Calculated properties

Task: estimate the r2SCAN result for Ba2BiZrO6(010) surface in P-1 (terminated by half a layer of Bi, with O beneath).
Answer: surface energy σ 0.63 J/m2

Q: What does r2SCAN give for VCr2Ga(010) surface in Ama2 (terminated by 2 Ga, with VCr beneath)?
A: The workfunction is 4.55 eV.

Q: What does r2SCAN give for Li3Sr3Ni4N4(103) surface in Immm (terminated by half a layer of Li, with LiSr beneath)?
A: The workfunction is 2.03 eV.

Task: estimate the DD-RSH-CAM result for Mg_{La} in lanthanum monosilicate in P21/c (on the 4e position, fractional coordinates 0.01, 0.12, 0.23).
Answer: trap level Et − Ev (2+/+) 2.17 eV, trap depth Ec − Et (2+/+) 5.54 eV, trap level Et − Ev (+/-) 2.61 eV and trap depth Ec − Et (+/-) 5.10 eV

Q: What does r2SCAN+U give for neutral V_{Mn} in BaYMn2O5 in P4/nmm (Wyckoff position 2c at (0.25, 0.25, 0.26), Mn-rich limit)?
A: The formation energy without structural relaxation is 4.72 eV and the net moment change is 5.7 μ_B.

Q: What does r2SCAN with HSE06 band edges give for Tm_{Bi} in SrBiO2Br in Cmcm?
A: The unpaired electron count excluding 4f shells at charge +1 is 1 and the unpaired electron count excluding 4f shells at charge 0 is 0.00.

Task: estimate the r2SCAN+rVV10 result for C7H12AgNO3S(100) surface in C2 (H-terminated, with C, half a layer of H, Ag, S and H beneath).
Answer: calculated surface band gap 3.54 eV

Task: estimate the r2SCAN with HSE06 band edges result for Li_{Mg} in MgZn7O8 in Cm (at the chemical potential limit most favorable to the defect) (remark: further charges may be stable).
Answer: formation energy at the VBM for charge state +1 2.07 eV, formation energy at the VBM for charge state 0 1.51 eV and formation energy at the VBM for charge state -1 2.08 eV

Q: What does r2SCAN with HSE06 band edges give for Se_{Ga} in Ga5P3Se3 in Pmm2 (Wyck. 2h, x/a = 0.5, y/b = 0.16, z/c = 0.5) (remark: further charges may be stable)?
A: The no. of unpaired e⁻ (charge +1) is 0.00, the no. of unpaired e⁻ (charge 0) is 1, the no. of unpaired e⁻ (charge -1) is 0.00 and the no. of unpaired e⁻ (charge -3) is 0.00.

Task: estimate the PBE0 result for the N_{O}-Al_{Hf} associate in monoclinic hafnium(IV) oxide in P21/c (remark: the host may rearrange around N_O(+3)).
Answer: association energy ((Al_{Hf}–N_{O})^•• formed from Al_{Hf}′ + N_{O}^•••, positive if bound) 2.97 eV

Task: estimate the r2SCAN with HSE06 band edges result for Tb_{La} in Ruddlesden-Popper SrLa2Al2O7 (at the chemical potential limit most favorable to the defect).
Answer: defect formation energy E^f for a mid-gap Fermi level 0.10 eV

Task: estimate the r2SCAN result for hexagonal digallium trisulfide(11-20) surface (Ga5S9-terminated, with Ga beneath).
Answer: surface energy σ 0.57 J/m2

Task: estimate the r2SCAN with HSE06 band edges result for Co on Zn's site in ZnGa2Se4 in P-42m (in the growth that favours it most) (remark: further charges may be stable).
Answer: formation energy at the VBM for charge state +1 -0.31 eV, formation energy at the VBM for charge state 0 -0.02 eV and formation energy at the VBM for charge state -1 1.99 eV

Q: What does r2SCAN with HSE06 band edges give for S_{i} in Mg2HgS3 in Fdd2 (remark: further charges may be stable)?
A: The trap level Et − Ev (2+/0) is 0.80 eV and the trap depth Ec − Et (2+/0) is 1.95 eV.

Q: What does r2SCAN with HSE06 band edges give for Si_{P} in zincblende aluminum monophosphide in F-43m (at the chemical potential limit most favorable to the defect)?
A: The defect formation energy E^f for a mid-gap Fermi level is 1.37 eV.

Task: estimate the PBE0 result for Be on Ga's site next to N on O's site in beta-Ga2O3 in C2/m (remark: Be_Ga–N_O(+2) has rearranged away from the named sites; the host may rearrange around Be_Ga–N_O(+2); the host may rearrange around Be_Ga–N_O(+3)).
Answer: trap level Et − Ev (3+/2+) 1.75 eV

Q: What does r2SCAN with HSE06 band edges give for N_{Al} in aluminium nitride in P42/mnm (at the chemical potential limit most favorable to the defect)?
A: The defect formation energy E^f for a mid-gap Fermi level is 9.16 eV.

Q: What does r2SCAN+rVV10 with HSE06 band edges give for V_{Cs} in Cs2RbInP2 in Ibam (at the chemical potential limit most favorable to the defect) (remark: further charges may be stable)?
A: The defect formation energy E^f for a mid-gap Fermi level is 1.07 eV.

Task: estimate the r2SCAN with HSE06 band edges result for O vacancy in InO in I4/mmm (remark: further charges may be stable).
Answer: zero-phonon line for hole capture in charge state 0 1.35 eV, Franck–Condon relaxation energy on hole trapping by the 0 charge state 0.56 eV, ⟨ħω⟩ (h⁺ capture, initial q = 0) 30 meV, lower bound on the Huang–Rhys factor S for hole capture in charge state 0 18.3, classical barrier for nonradiative hole capture in charge state 0 0.28 eV and PL peak position for radiative hole capture by the 0 charge state 0.79 eV

Q: What does r2SCAN give for ScPdPtGa(111) surface in F-43m (terminated by half a layer of Pd, with Sc beneath)?
A: The workfunction is 3.53 eV.

Task: estimate the HSE06 result for the Si_{Ge}-Ga_{Ge} associate in rutile germanium(IV) oxide.
Answer: association energy (p-type limit, EF = Ev, positive if bound) 0.19 eV, association energy (EF = Ev + Eg/2, positive if bound) 0.05 eV, association energy (n-type limit, EF = Ec, positive if bound) 0.05 eV and association energy (neutral defects, positive if bound) 0.16 eV

Q: What does r2SCAN give for stillwellite-type lead borophosphate(10-10) surface (O-terminated, with O and PbP beneath)?
A: The E − E_VBM of occupied surface states is 0.77 eV and the average surface stress (fxx + fyy)/2 (positive in tension) is 0.5 N/m.

Q: What does r2SCAN give for maricite-type AgMgVO4?
A: The NN V–O separation is 1.69 Å, the NN Mg–O separation is 2.03 Å and the NN Ag–O separation is 2.28 Å.

Task: estimate the r2SCAN result for a (011) slab of scottyite (BaCu2Si2O7) (O-terminated, with O and Si beneath).
Answer: unoccupied surface-state depth (Ec − Ess) 0.66 eV and average surface stress (fxx + fyy)/2 (positive in tension) 0.8 N/m

Q: What does r2SCAN give for Ba3CaSn2(110) surface in Ibam (terminated by half a layer of Ba, with Ba beneath, from the bulk band edges)?
A: The E_vac − E_CBM is 1.75 eV.

Task: estimate the HSE06 result for Zr_{Zn} in zinc telluride.
Answer: zero-phonon line for hole capture in charge state 0 1.43 eV, Franck–Condon relaxation energy on hole trapping by the 0 charge state 0.15 eV, ⟨ħω⟩ (h⁺ capture, initial q = 0) 21 meV, lower bound on the Huang–Rhys factor S for hole capture in charge state 0 7.5, classical barrier for nonradiative hole capture in charge state 0 2.65 eV and PL peak position for radiative hole capture by the 0 charge state 1.27 eV

Task: estimate the HSE06 result for the (11-1) surface of CeNbO4 in C2/c (ending in O over Ce, from the bulk band edges).
Answer: valence band maximum below the vacuum level 3.97 eV

Q: What does r2SCAN give for a random alloy of LaSc0.75Pd0.25O3 in Pnma?
A: The formation energy per atom is -3.40 eV/atom.

Q: What does r2SCAN with HSE06 band edges give for P on C's site in Y4C7 in P21/c (site 2a at 0 0 0) (remark: Its formation energy is below zero at every Fermi level, so either the crystal takes up this defect in bulk, or a competing phase that would limit it isn't listed)?
A: The trap level Et − Ev (+/0) is 0.30 eV and the trap depth Ec − Et (+/0) is 0.00 eV.

Q: What does r2SCAN with HSE06 band edges give for F_{O} in strontium selenite in P21/m (on the 2e position, fractional coordinates 0.83, 0.25, 0.89)?
A: The zero-phonon line for hole capture in charge state 0 is 2.70 eV, the Franck–Condon relaxation energy on hole trapping by the 0 charge state is 1.75 eV, the ⟨ħω⟩ (h⁺ capture, initial q = 0) is 37 meV, the lower bound on the Huang–Rhys factor S for hole capture in charge state 0 is 47.3, the classical barrier for nonradiative hole capture in charge state 0 is 0.13 eV and the PL peak position for radiative hole capture by the 0 charge state is 0.95 eV.

Task: estimate the r2SCAN with HSE06 band edges result for F_{Se} in Cu2CdSiTeSe3 in Cm (4b site (0.36, 0.28, 0.22), under growth conditions most favorable to the defect).
Answer: formation energy at the VBM for charge state +1 0.81 eV, formation energy at the VBM for charge state 0 2.17 eV and formation energy at the VBM for charge state -1 3.72 eV

Task: estimate the r2SCAN result for neutral V_{Ga} in Ba2Zn4GaSi3 in P-4m2 (Ga-rich limit).
Answer: formation energy without structural relaxation 0.85 eV